DFT results

rutile tin dioxide, at 8 GPa by DFT-PBEsol => lowest optical phonon at the zone centre (negative if imaginary) 58.77 cm⁻¹
ordered In$_{0.5}$Ga$_{0.5}$N (P3m1), under uniaxial strain of -1.5% in the [11-20] direction, other dimensions fixed by DFT-PBEsol => lowest optical phonon at the zone centre (negative if imaginary) 103.0 cm⁻¹
NaCu$_2$ (Fd-3m), lattice parameters set to NaAg$_2$ values by MACE-MPA-0 (machine-learned potential) => lowest optical phonon at the zone centre (negative if imaginary) -32.29 cm⁻¹
NbZr$_3$O$_8$ (Pmm2) by DFT-PBE => lowest optical phonon at the zone centre (negative if imaginary) -57.04 cm⁻¹
CoNiCu$_2$ (Cmmm) by EAM (force field) => lowest optical phonon at the zone centre (negative if imaginary) 120.2 cm⁻¹
InTe (P63/mmc), -2.4% biaxial strain in the (0001) plane by PET-MAD-S 1.6+D3(BJ) (machine-learned potential) => lowest optical phonon at the zone centre (negative if imaginary) 16.24 cm⁻¹
cubic potassium hexabromostannate, -1.5% (110) biaxial strain, out-of-plane dimension fixed by PET-MAD-S 1.6 (machine-learned potential) => lowest optical phonon at the zone centre (negative if imaginary) -33.00 cm⁻¹
Ag2SiO3 (P21/m), on the lattice of Ag2CO3 by DFT (r2SCAN) => lowest optical phonon at the zone centre (negative if imaginary) 43.71 cm⁻¹
Ge$_2$BiIn$_3$Se$_8$ (C222) by PET-OMAD-S (machine-learned potential) => lowest optical phonon at the zone centre (negative if imaginary) -83.61 cm⁻¹
Pb$_7$SnS$_4$Se$_4$ (Cmmm) by PET-MAD-S 1.6 (machine-learned potential) => lowest optical phonon at the zone centre (negative if imaginary) -135.2 cm⁻¹
Zn$_2$PBr (R3m), under biaxial strain of +2% in the (0001) plane by PBE+D3(BJ) => lowest optical phonon at the zone centre (negative if imaginary) 48.39 cm⁻¹
ordered MgZr$_{0.5}$Ti$_{0.5}$S$_3$ (R3), under uniaxial strain of -3% in the [11-20] direction, other dimensions fixed by DFT-PBE => lowest optical phonon at the zone centre (negative if imaginary) 91.74 cm⁻¹
3R-molybdenum disulfide (R3m), at 1 GPa by PET-OMat-S+D3(BJ) (machine-learned potential) => lowest optical phonon at the zone centre (negative if imaginary) 286.1 cm⁻¹
InB3N4 (Imm2) by PET-MAD-S 1.6+D3(BJ) (machine-learned potential) => lowest optical phonon at the zone centre (negative if imaginary) -319.2 cm⁻¹
CdZnTe2 (P3m1) by DFT (r2SCAN) => lowest optical phonon at the zone centre (negative if imaginary) 35.17 cm⁻¹
ordered Mg$_{0.5}$Cd$_{0.5}$Sc$_2$O$_4$ (F-43m), lattice parameters set to MgCdIn$_4$O$_8$ values by DFT-PBEsol => lowest optical phonon at the zone centre (negative if imaginary) 127.4 cm⁻¹, mean electronic relative permittivity 4.354, long-wavelength refractive index (mean over directions) 2.087, birefringence (extraordinary less ordinary index) 0.000
orthorhombic tridymite (silica) (C222$_1$), +2% (001) biaxial strain, out-of-plane dimension fixed by BKS (force field) => lowest optical phonon at the zone centre (negative if imaginary) 30.92 cm⁻¹
Cs$_4$TlVP$_4$ (I222) by SevenNet-0 (machine-learned potential) => lowest optical phonon at the zone centre (negative if imaginary) 26.55 cm⁻¹
Mg$_2$ZrO$_4$ (Fd-3m) by WC => lowest optical phonon at the zone centre (negative if imaginary) 154.3 cm⁻¹
In$_3$BN$_4$ (P3m1) by GFN1-xTB (tight binding) => lowest optical phonon at the zone centre (negative if imaginary) -323.6 cm⁻¹
NiSnC (F-43m) by MACE-MPA-0 (machine-learned potential) => lowest optical phonon at the zone centre (negative if imaginary) 129.8 cm⁻¹
ordered In$_{0.5}$Ga$_{0.25}$Al$_{0.25}$Sb (Pmm2) by DFT-PBEsol => lowest optical phonon at the zone centre (negative if imaginary) 41.18 cm⁻¹
Zn$_2$PI (R-3m) by MACE-MPA-0 (machine-learned potential) => lowest optical phonon at the zone centre (negative if imaginary) -53.37 cm⁻¹
corundum-type In2O3 (R-3c) by DFT-PBEsol => lowest optical phonon at the zone centre (negative if imaginary) 121.8 cm⁻¹